We ran LDA on monoclinic ordered TiSi₀.₅Ge₀.₅ (P2₁/m, no. 11) and found that its N(E) within ~0.4 eV of EF is 0.452 states/eV per atom.
We ran PBEsol on Pd substituting for Rh in RuRhAl2 (P4/mmm) (1 in 8) (remark: doubtful) and found that its N(E) within ~0.4 eV of EF is 0.361 states/eV per atom.
When orthorhombic ordered Ta₀.₅Nb₀.₅WS₄ (Imm2, no. 44) is calculated with LDA, the N(E) within ~0.4 eV of EF is 0.346 states/eV per atom.
We ran PBE+D3(BJ) on lautite (CuAsS) (Pnma, no. 62) and found that its N(E) within ~0.4 eV of EF is 0.106 states/eV per atom.
When Pb substituting for Al in WOs2Al (Fm-3m) (1 in 8) is calculated with r²SCAN (remark: doubtful), the N(E) within ~0.4 eV of EF is 0.634 states/eV per atom.
We ran LAK on cubic Hf₄Co₇Ge₆ (Im-3m, no. 229) and found that its N(E) within ~0.4 eV of EF is 0.367 states/eV per atom.
We ran PBE on the Si_{Ti}⁰ defect (8-fold site) in hexagonal Ti₅Si₃ (P6₃/mcm, no. 193) (32-atom simulation cell) and found that its N(E) within ~0.4 eV of EF is 0.715 states/eV per atom.
We ran GFN1-xTB (tight binding) on the Oᵢ⁰ defect in triclinic NbW₃S₂Se₆ (P1, no. 1) (24-atom simulation cell) and found that its N(E) within ~0.4 eV of EF is 0.291 states/eV per atom.
We ran r²SCAN on a sheet of WRe2S6 and found that its N(E) within ~0.4 eV of EF is 0.593 states/eV per atom.
We ran PBE on hexagonal TiN (P-6m2, no. 187) and found that its N(E) within ~0.4 eV of EF is 0.619 states/eV per atom, its spin polarisation of the electronic states near the Fermi level is 21.44 % and its largest local magnetic moment (spin contribution) is 0.317 μ_B.
When a (100) slab of orthorhombic PtPdGe₂ (Pmn2₁, no. 31) (7.3 Å thick film) is calculated with PBE, the N(E) within ~0.4 eV of EF is 0.451 states/eV per atom.
We ran PBE on Ga substituting for Fe in FePtPdNi (Pmmm) (12.5% Ga) and found that its N(E) within ~0.4 eV of EF is 0.824 states/eV per atom, its spin polarisation of the electronic states near the Fermi level is -48.29 %, its total magnetization of the cell is 33.24 μ_B and its largest local magnetic moment (spin contribution) is 3.132 μ_B.
We ran LDA on CoAgCu2 (P3m1) and found that its N(E) within ~0.4 eV of EF is 0.784 states/eV per atom, its spin polarisation of the electronic states near the Fermi level is -53.31 % and its largest local magnetic moment (spin contribution) is 1.601 μ_B.
When tetragonal TaSiAs (P4/nmm, no. 129) is calculated with PBE, the N(E) within ~0.4 eV of EF is 0.238 states/eV per atom.
We ran LDA on tetragonal SrHfSb₆ (P4/mmm, no. 123) and found that its N(E) within ~0.4 eV of EF is 0.605 states/eV per atom.
When tetragonal Sr₂TiNbO₆ (P4/mmm, no. 123) is calculated with PBEsol, the N(E) within ~0.4 eV of EF is 0.201 states/eV per atom.
When a neutral Si vacancy in Pt10HgPbSi2 (Pmmm) (28-atom cell) is calculated with PBEsol, the N(E) within ~0.4 eV of EF is 0.633 states/eV per atom.
We ran revTPSS on B2 FeRh (Pm-3m, no. 221) (remark: doubtful) and found that its N(E) within ~0.4 eV of EF is 0.838 states/eV per atom and its spin polarisation of the electronic states near the Fermi level is -70.87 %.
We ran PBE on TiIrO4 (Cmmm) and found that its N(E) within ~0.4 eV of EF is 0.362 states/eV per atom.
When monoclinic TaNbWVO₈ (Pm, no. 6) is calculated with PBEsol, the N(E) within ~0.4 eV of EF is 0.612 states/eV per atom and the largest local magnetic moment (spin contribution) is 0.001 μ_B.
We ran r²SCAN+rVV10 on the Fe_{Cu} defect (next to 2 Ag, 6 Cu and 4 Sn) in monoclinic AgCu₂Sn (P2₁/m, no. 11) (25% Fe doping) and found that its N(E) within ~0.4 eV of EF is 0.319 states/eV per atom, its spin polarisation of the electronic states near the Fermi level is -25.99 %, its total magnetization of the cell is 2.822 μ_B and its largest local magnetic moment (spin contribution) is 2.762 μ_B.
When the La_{Th} defect in cubic ThB₆ (Pm-3m, no. 221) (1/4 substitution) is calculated with r²SCAN (remark: doubtful: the k-mesh, or the interpolation on it, may be too coarse), the N(E) within ~0.4 eV of EF is 0.219 states/eV per atom.
When a neutral Nb vacancy (site 7 of 8) in Nb4CP3 (P3m1) (48-atom cell) is calculated with r²SCAN, the N(E) within ~0.4 eV of EF is 0.415 states/eV per atom.
We ran optB88-vdW on the Sb_{Pd} defect in cubic Li₂CdPd (Fm-3m, no. 225) (1/8 substitution) and found that its N(E) within ~0.4 eV of EF is 0.276 states/eV per atom.
We ran LAK on rhombohedral SbAs₃ (R-3m, no. 166) (remark: doubtful) and found that its N(E) within ~0.4 eV of EF is 0.126 states/eV per atom.
When monoclinic ordered HfSnS₁.₅Te₂Se₀.₅ (Pm, no. 6) is calculated with r²SCAN+D3(BJ), the N(E) within ~0.4 eV of EF is 0.249 states/eV per atom and the E_mix (ref. Hf₂Sn₂S₃Se₅ and Hf₂Sn₂S₃Te₅, both Pm) is -6.619 meV/atom.
When the Pt_{Ru} defect in orthorhombic RuCuGa₄ (Pmmm, no. 47) (1/4 substitution) is calculated with LDA, the N(E) within ~0.4 eV of EF is 0.346 states/eV per atom.
We ran PBEsol on the Cr_{Nb}⁰ defect (site 2 of 2) in hexagonal CrNb₃S₆ (P6₃22, no. 182) (40-atom simulation cell) and found that its N(E) within ~0.4 eV of EF is 0.282 states/eV per atom, its spin polarisation of the electronic states near the Fermi level is 51.74 %, its total magnetization of the cell is 13.05 μ_B and its largest local magnetic moment (spin contribution) is 2.593 μ_B.
We ran PBE on Cu substituting for Ag in Ta2AgAl5 (P4/mmm) (1 in 4) and found that its N(E) within ~0.4 eV of EF is 0.524 states/eV per atom.
We ran PW91 on tetragonal RhCoAl₂ (P4/mmm, no. 123) and found that its N(E) within ~0.4 eV of EF is 0.363 states/eV per atom, its spin polarisation of the electronic states near the Fermi level is 15.67 % and its largest local magnetic moment (spin contribution) is 0.278 μ_B.
When Ir2PdNiSi2Ge2 (Pm) is calculated with PBE, the N(E) within ~0.4 eV of EF is 0.272 states/eV per atom.
When hexagonal TaMoS₂Se₂ (P-6m2, no. 187) is calculated with rev-vdW-DF2, the N(E) within ~0.4 eV of EF is 0.467 states/eV per atom.